SnSi2Ge3 [I-4m2], (100) surface, 8.1 Å film, hydrogen-capped
functional: DFT (LDA)
valence band maximum below the vacuum level: 4.2 eV

cubic MnAu [Pm3̄m], neutral Mn-on-Au antisite defect (Mn_Au), 32-atom cell
functional: DFT-PBEsol
density of states within about 0.4 eV of the Fermi energy: 0.669 states/eV per atom
electron spin polarization in an energy window around EF: -10.95 %
total spin magnetic moment of the cell: 3.928 Bohr magnetons
maximum local spin moment: 3.769 Bohr magnetons

orthorhombic W₂Ta₂C₃N [Fmm2]
functional: PET-MAD-S 1.6 (machine-learned potential)
polycrystalline transverse sound velocity: 3.493 km s⁻¹
Debye characteristic temperature from elastic data: 520.6 K

cubic RuMoSi(110) slab [F4̄3m], 4.1 Å film
functional: DFT-r2SCAN
density of states within about 0.2 eV of the Fermi energy: 0.717 states/eV per atom

rocksalt BiLu(001) slab [Fm3̄m], 15.3 Å film
functional: DFT-r2SCAN
E_vac − EF: 4.0 eV

MgSiO3 [C2/m], (100) surface, 5.2 Å film
functional: DFT-PBE
valence band maximum below the vacuum level: 6.4 eV

monoclinic ordered WReS₃.₅Se₀.₅ [Pm]
functional: PBE+D3(BJ)
formation enthalpy: -0.6 eV/atom

tetragonal Mg₂SO [P4/mmm]
functional: SevenNet-l3i5 (machine-learned potential)
V/N: 14 Å³/atom